formula; space group; theory; remark; calculated E_g [eV]
K4La3PrS8; R-3m, No. 166; DFT-HSE06; 4f levels left out; 3.4